Within PBEsol ΔSCF on r2SCAN+rVV10 geometries, a C atom (bonded to 3 H and Si; one of 3 alike) of intact adsorbed SiMe3(NMe2) on amorphous Al2O3 with 7.2 OH per nm² (coverage 0.90 per nm²) (remark: not checked against measurements; one small patch, and a learned potential made the glass; the surface is metastable, as it has a lower form) is found to have a core-level C 1s binding-energy shift (relative to C bonded to 3 H and Si in gaseous SiMe3(NMe2)) of -0.05 eV.

Within r2SCAN ΔSCF on r2SCAN+rVV10 geometries, a C atom (in C10H10Co2O4; bonded to O and Co, and to 3 Rh of the surface) of reacted dicobalt hexacarbonyl tert-butylacetylene (split into C10H10Co2O4 (on Rh) and 2 × CO (on Rh)) on bare Rh(111) (coverage 1.01 per nm²) (remark: not checked against measurements; other products may be lower) is found to have a core-level C 1s binding-energy shift (relative to C bonded to O and Co in gaseous CCTBA, a mean over 6 such atoms, after adding the adsorbate-free surface's work function) of -2.63 eV, an initial-state part of the C 1s shift (relative to C bonded to O and Co in gaseous CCTBA, a mean over 6 such atoms, after adding the adsorbate-free surface's work function) of 0.34 eV and a final-state (screening) part of the C 1s shift (relative to C bonded to O and Co in gaseous CCTBA, a mean over 6 such atoms, after adding the adsorbate-free surface's work function) of -2.97 eV.

Within PBEsol ΔSCF on r2SCAN+rVV10 geometries, a C atom (bonded to H, O and 2 C) of intact adsorbed iPrOH on bare (0001)-oriented slab of hexagonal La2O3 (0.83 nm⁻² coverage) (remark: not checked against measurements; a little less sure, as it converged slowly) is found to have a core-level C 1s binding-energy shift (relative to C bonded to H, O and 2 C in gaseous iPrOH) of -1.22 eV.

Within PBEsol ΔSCF on r2SCAN+rVV10 geometries, a C atom (in C5HF6O2; bonded to 3 F and C; one of 2 alike) of reacted hexafluoroacetylacetone (enol) (split into C5HF6O2 (on Zn) and H (on O)) on hydroxylated wurtzite ZnO(10-10), with 3.0 terminal OH, 3.0 bridging OH and 3.0 H2O per nm² (coverage 0.75 per nm²) (remark: not checked against measurements; other products may be lower) is found to have a core-level C 1s binding-energy shift (relative to C bonded to 3 F and C in gaseous Hhfac, a mean over 2 such atoms) of -1.73 eV.

A C atom (in C4H12N, which has no bond to the surface; bonded to 2 H and 2 C; one of 2 alike) of reacted BuNH2 (turned into C4H12N (with H from the slab, with no bond to the surface)) on hydroxylated anatase TiO2(001), with 4.7 terminal OH per nm² (coverage 0.78 per nm²) was studied in HSE06 ΔSCF on r2SCAN+rVV10 geometries (remark: not checked against measurements; the real surface's full reconstruction is left out; other products may be lower), where its core-level C 1s binding-energy shift (relative to C bonded to 2 H and 2 C in gaseous BuNH2, a mean over 2 such atoms) equals 0.16 eV.

A C atom (bonded to 3 H and O; one of 5 alike) of intact adsorbed Ta(OMe)5 on α-cristobalite SiO2(101) slab with single (Q3) silanols at a coverage of 4.9 nm⁻² (0.61 nm⁻² coverage) was studied in r2SCAN ΔSCF on r2SCAN+rVV10 geometries (remark: not checked against measurements), where its core-level C 1s binding-energy shift (relative to C bonded to 3 H and O in gaseous Ta(OMe)5) equals -0.25 eV, its initial-state part of the C 1s shift (relative to C bonded to 3 H and O in gaseous Ta(OMe)5) equals 0.39 eV and its final-state (screening) part of the C 1s shift (relative to C bonded to 3 H and O in gaseous Ta(OMe)5) equals -0.64 eV.

A C atom (bonded to 3 H and N; one of 2 alike) of intact adsorbed SiMe3(NMe2) on bare GaN(10-10) (coverage 1.01 per nm²) was studied in PBEsol ΔSCF on r2SCAN+rVV10 geometries (remark: not checked against measurements; at best metastable, as a reacted form is lower), where its core-level C 1s binding-energy shift (relative to C bonded to 3 H and N in gaseous SiMe3(NMe2)) equals -0.27 eV.

Within r2SCAN ΔSCF on HSE06 geometries, a C atom (bonded to 1 N at 1.62 Å and 4 Si at 1.84 to 1.88 Å; bonded to the added N; 1.7 Å into the 4H-SiC from the interface at the Si face (0001) of 4H-SiC) at a C dangling bond (backed by three Si, a C adatom over a second-layer C) with N in place of the C (charge +2; 0.1 Å into the 4H-SiC from the interface at the Si face (0001) of 4H-SiC) in a stack of SiO2 on the polar planes of SiC (4H polytype) (remark: atoms' shifts narrowly missed their lab check; one small model of the interface) is found to have a core-level C 1s binding-energy shift (relative to the same atom without the defect) of 3.69 eV.

Within PBEsol ΔSCF on r2SCAN+rVV10 geometries, a C atom (bonded to 3 H and C; 2.7 Å above the adsorbate-free surface's top heavy atom) of intact adsorbed AlEt3 on bare Co(0001) (coverage 1.19 per nm²) (remark: not checked against measurements; partly dissociated, with a bond stretched by over 18%; at best metastable, as a reacted form is lower) is found to have a core-level C 1s binding-energy shift (relative to C bonded to 3 H and C in gaseous AlEt3, after adding the adsorbate-free surface's work function) of -0.96 eV.

A C atom (in C2F3O2; bonded to 3 F and C) of reacted CF3COOH (split into C2F3O2 (on Cu) and H (on O)) on bare Cu2O(111) (coverage 0.81 per nm²) was studied in r2SCAN ΔSCF on r2SCAN+rVV10 geometries (remark: not checked against measurements; another termination may be more stable; the surface is metastable, as it has a lower form; includes a rearrangement of the slab; other products may be lower; less sure, as electrons probably drifted into a level that the hole pulls down), where its core-level C 1s binding-energy shift (relative to C bonded to 3 F and C in gaseous CF3COOH) equals -2.12 eV and its final-state (screening) part of the C 1s shift (relative to C bonded to 3 F and C in gaseous CF3COOH) equals -1.47 eV.

Within r2SCAN ΔSCF on r2SCAN+rVV10 geometries, a C atom (in C3H9Si; bonded to 3 H and Si; C-Si 1.87 Å; one of 2 alike) of reacted SiMe3Cl (split into C3H9Si (on O) and Cl (on Y)) on fluorinated bixbyite Y2O3(111) at a bridging F coverage of 3.1 nm⁻² (0.52 nm⁻² coverage) (remark: not checked against measurements; other products may be lower) is found to have a core-level C 1s binding-energy shift (relative to C bonded to 3 H and Si in gaseous SiMe3Cl) of -0.75 eV, an initial-state part of the C 1s shift (relative to C bonded to 3 H and Si in gaseous SiMe3Cl) of 0.19 eV and a final-state (screening) part of the C 1s shift (relative to C bonded to 3 H and Si in gaseous SiMe3Cl) of -0.94 eV.

A C atom (bonded to H and 2 C; one of 5 alike) of intact adsorbed aniline on bare Ge(100) p(2×2) surface with tilted dimers (0.78 nm⁻² coverage) was studied in r2SCAN ΔSCF on r2SCAN+rVV10 geometries (remark: not checked against measurements; less sure, as electrons probably drifted into a level that the hole pulls down), where its core-level C 1s binding-energy shift (relative to C bonded to H and 2 C in gaseous aniline, a mean over 5 such atoms) equals 0.04 eV and its final-state (screening) part of the C 1s shift (relative to C bonded to H and 2 C in gaseous aniline, a mean over 5 such atoms) equals -1.66 eV.

A C atom (in C2H5Zn; bonded to 2 H, C and Zn) of the adsorbed product of the step C-H* + ZnEt2 → C-ZnEt* + C2H6 on fully hydrogen-passivated diamond(111) surface, one H on every top C (1.14 nm⁻² coverage) was studied in r2SCAN ΔSCF on r2SCAN+rVV10 geometries (remark: not checked against measurements; the product may have lower forms), where its core-level C 1s binding-energy shift (relative to C bonded to 2 H, C and Zn in gaseous ZnEt2) equals -1.55 eV, its initial-state part of the C 1s shift (relative to C bonded to 2 H, C and Zn in gaseous ZnEt2) equals -0.25 eV and its final-state (screening) part of the C 1s shift (relative to C bonded to 2 H, C and Zn in gaseous ZnEt2) equals -1.30 eV.

Within r2SCAN ΔSCF on r2SCAN+rVV10 geometries, a C atom (bonded to H, C and 2 Co) of intact adsorbed dicobalt hexacarbonyl tert-butylacetylene on clean m-ZrO2(-111) (0.75 nm⁻² coverage) (remark: not checked against measurements; at best metastable, as a reacted form is lower; less sure, as electrons probably drifted into a level that the hole pulls down) is found to have a core-level C 1s binding-energy shift (relative to C bonded to H, C and 2 Co in gaseous CCTBA) of -1.49 eV and a final-state (screening) part of the C 1s shift (relative to C bonded to H, C and 2 Co in gaseous CCTBA) of -0.97 eV.

Within HSE06 ΔSCF on r2SCAN+rVV10 geometries, a C atom (in C6H16HfN2; bonded to 2 H, N and C; one of 2 alike) of the adsorbed product of the step O-H* + O-Hf(NEtMe)3* → (O)2Hf(NEtMe)2* + HNEtMe (earlier: Hf(NEtMe)4 binds at O-H and loses NEtMe as HNEtMe) on amorphous Ta2O5 with a surface OH density of 4.7 nm⁻² (0.79 nm⁻² coverage) (remark: not checked against measurements; one small patch, and a learned potential made the glass; the surface is metastable, as it has a lower form; the product may have lower forms) is found to have a core-level C 1s binding-energy shift (relative to C bonded to 2 H, N and C in gaseous Hf(NEtMe)4) of -0.45 eV.

A C atom (in C13H17HfO; bonded to 3 H and C; 6.1 Å above the adsorbate-free surface's top heavy atom) of the adsorbed product of the step Si-H* + Hf(MeCp)2Me(OMe) → Si-Hf(MeCp)2(OMe)* + CH4 on H-terminated Si(100)-(2×1) (one H per dimer atom) (0.85 nm⁻² coverage) was studied in r2SCAN ΔSCF on r2SCAN+rVV10 geometries (remark: not checked against measurements; the product may have lower forms), where its core-level C 1s binding-energy shift (relative to C bonded to 3 H and C in gaseous Hf(MeCp)2Me(OMe)) equals 0.21 eV.

A C atom (bonded to O and Ru, and to Cu of the surface; one of 2 alike) of intact adsorbed RuCpEt(CO)2 on bare Cu(111) (coverage 1.14 per nm²) was studied in r2SCAN ΔSCF on r2SCAN+rVV10 geometries (remark: not checked against measurements), where its core-level C 1s binding-energy shift (relative to C bonded to O and Ru in gaseous RuCpEt(CO)2, after adding the adsorbate-free surface's work function) equals -1.90 eV, its initial-state part of the C 1s shift (relative to C bonded to O and Ru in gaseous RuCpEt(CO)2, after adding the adsorbate-free surface's work function) equals 1.21 eV and its final-state (screening) part of the C 1s shift (relative to C bonded to O and Ru in gaseous RuCpEt(CO)2, after adding the adsorbate-free surface's work function) equals -3.11 eV.

A C atom (in C2H5; bonded to 3 H and C) of reacted GaEt3 (split into C4H10Ga (on O) and C2H5 (on Ga)) on clean β-Ga2O3(010) surface (0.73 nm⁻² coverage) was studied in HSE06 ΔSCF on r2SCAN+rVV10 geometries (remark: not checked against measurements; the surface is metastable, as it has a lower form; other products may be lower), where its core-level C 1s binding-energy shift (relative to C bonded to 3 H and C in gaseous GaEt3) equals 0.20 eV.

A C–C defect pair (C(N)–C(N)) in AlN (aluminum nitride) (charge 0, atom: C with 4 Al at 1.94 to 2.13 Å, part of the defect) was studied in HSE06 ΔSCF on r2SCAN geometries (remark: such values missed their lab check), where its core-level C 1s binding-energy shift (relative to C on N's site at charge -1) equals 2.51 eV.

Within r2SCAN ΔSCF on r2SCAN+rVV10 geometries, a C atom (bonded to H and 2 C, and to Ru of the surface; one of 4 alike) of intact adsorbed CpH on clean (110) surface of RuAl (1.00 nm⁻² coverage) (remark: not checked against measurements) is found to have a core-level C 1s binding-energy shift (relative to C bonded to H and 2 C in gaseous CpH, a mean over 4 such atoms, after adding the adsorbate-free surface's work function) of -1.73 eV, an initial-state part of the C 1s shift (relative to C bonded to H and 2 C in gaseous CpH, a mean over 4 such atoms, after adding the adsorbate-free surface's work function) of 1.22 eV and a final-state (screening) part of the C 1s shift (relative to C bonded to H and 2 C in gaseous CpH, a mean over 4 such atoms, after adding the adsorbate-free surface's work function) of -2.95 eV.

Within PBEsol ΔSCF on r2SCAN+rVV10 geometries, a C atom (bonded to 3 H and C; one of 6 alike) of intact adsorbed SiH2(NHtBu)2 on bare C54-TiSi2(001) (coverage 0.64 per nm²) (remark: not checked against measurements; the thin slab distorts; the surface is metastable, as it has a lower form; at best metastable, as a reacted form is lower; the hole is probably overscreened in this small cell) is found to have a core-level C 1s binding-energy shift (relative to C bonded to 3 H and C in gaseous SiH2(NHtBu)2, after adding the adsorbate-free surface's work function) of -0.96 eV.

A C atom (bonded to 3 H and Al; one of 2 alike) of intact adsorbed AlMe2Cl on bare Si0.5Ge0.5(100), with buckled dimers (p(2×2)) (coverage 0.82 per nm²) was studied in PBEsol ΔSCF on r2SCAN+rVV10 geometries (remark: not checked against measurements; one random arrangement of the alloy; at best metastable, as a reacted form is lower), where its core-level C 1s binding-energy shift (relative to C bonded to 3 H and Al in gaseous AlMe2Cl) equals -1.63 eV.

A C atom (bonded to 1 H at 1.11 Å and 3 Si at 1.93 to 1.94 Å; bonded to the added H; 3.9 Å into the 4H-SiC from the interface at the Si face (0001) of 4H-SiC) at interstitial H (charge +1; 4.6 Å into the 4H-SiC from the interface at the Si face (0001) of 4H-SiC) in a stack of 4H-SiC(0001) with an overlayer of Al2O3 was studied in PBEsol ΔSCF on HSE06 geometries (remark: atoms' shifts narrowly missed their lab check; one small model of the interface), where its core-level C 1s binding-energy shift (relative to the same atom without the defect) equals 1.37 eV, its initial-state part of the C 1s shift (relative to the same atom without the defect) equals 1.38 eV and its final-state (screening) part of the C 1s shift (relative to the same atom without the defect) equals -0.01 eV.

Within PBEsol ΔSCF on r2SCAN geometries, a P–Si defect pair (P(C)–Si(C)) in 4H-silicon carbide (No. 186) (4H polytype, charge +1, on the C site with 4 Si at 1.88 to 1.90 Å and the C site with 4 Si at 1.89 Å, atom: C with 4 Si at 1.87 to 1.91 Å, 3.1 Å from the defect) (remark: such values missed their lab check) is found to have a core-level C 1s binding-energy shift (relative to the same site in the perfect crystal) of 0.46 eV and a core-level C 1s binding-energy shift (relative to the mean over C's sites in the perfect crystal) of 0.49 eV.